Calculated properties

With scalar-relativistic CCSD(T), we obtain for the Ge–Sb pair (neutral atoms, isolated) (lowest-lying state found, measured from the free-atom dissociation limit) (remark: not checked against measurements) a V(r = 1.4 Å) of 29.77 eV, a V(r = 1.5 Å) of 18.74 eV, a V(r = 1.6 Å) of 11.28 eV, a V(r = 1.8 Å) of 2.829 eV, a V(r = 2 Å) of -0.804 eV and a V(r = 2.2 Å) of -2.132 eV.

Calculations on the Li–V pair (neutral atoms, isolated) (lowest-lying state found, measured from the free-atom dissociation limit) with scalar-relativistic Hartree-Fock (remark: not checked against measurements) yield a V(r = 1.3 Å) of 7.337 eV, a V(r = 1.4 Å) of 5.529 eV, a V(r = 1.5 Å) of 4.226 eV, a V(r = 1.6 Å) of 3.283 eV, a V(r = 1.8 Å) of 2.024 eV and a V(r = 2 Å) of 1.252 eV.

With scalar-relativistic PBE0, we obtain for an isolated pair of neutral He and Bi atoms (lowest electronic state found, relative to the separate atoms) (remark: not checked against measurements) a V(r = 0.35 Å) of 779.2 eV, a V(r = 0.4 Å) of 553.8 eV, a V(r = 0.45 Å) of 402.9 eV and a V(r = 0.5 Å) of 299.8 eV.

Calculations on the Ar–La pair (neutral atoms, isolated) (lowest-lying state found, measured from the free-atom dissociation limit) with scalar-relativistic r2SCAN (remark: not checked against measurements; r2SCAN's free La atom has a configuration that isn't the lowest in CCSD(T)) yield a V(r = 2.8 Å) of 0.274 eV, a V(r = 3 Å) of 0.127 eV, a V(r = 3.25 Å) of 0.051 eV and a V(r = 3.5 Å) of 0.021 eV.

Calculations on the S–Cl pair (neutral atoms, isolated) (lowest-lying state found, measured from the free-atom dissociation limit) with scalar-relativistic r2SCAN (remark: not checked against measurements) yield a V(r = 1.6 Å) of -0.233 eV and a V(r = 1.8 Å) of -2.679 eV.

Calculations on the P–Br pair (neutral atoms, isolated) (lowest-lying state found, measured from the free-atom dissociation limit) with scalar-relativistic ωB97M-V (remark: not checked against measurements) yield a V(r = 0.2 Å) of 9873.6 eV, a V(r = 0.25 Å) of 6113.5 eV, a V(r = 0.3 Å) of 3966.0 eV, a V(r = 0.35 Å) of 2702.6 eV, a V(r = 0.4 Å) of 1928.1 eV and a V(r = 0.45 Å) of 1426.7 eV.

With scalar-relativistic LDA, we obtain for an isolated pair of neutral Be and Kr atoms (lowest electronic state found, relative to the separate atoms) (remark: not checked against measurements) a V(r = 0.1 Å) of 10002.9 eV, a V(r = 0.125 Å) of 6926.1 eV, a V(r = 0.15 Å) of 5006.0 eV, a V(r = 0.2 Å) of 2870.1 eV, a V(r = 0.25 Å) of 1821.3 eV and a V(r = 0.3 Å) of 1249.1 eV.

With scalar-relativistic Hartree-Fock, we obtain for the O–Os pair (neutral atoms, isolated) (lowest-lying state found, measured from the free-atom dissociation limit) (remark: not checked against measurements) a V(r = 0.2 Å) of 9483.7 eV, a V(r = 0.25 Å) of 5829.5 eV, a V(r = 0.3 Å) of 3781.7 eV, a V(r = 0.35 Å) of 2519.8 eV, a V(r = 0.4 Å) of 1736.9 eV and a V(r = 0.45 Å) of 1235.6 eV.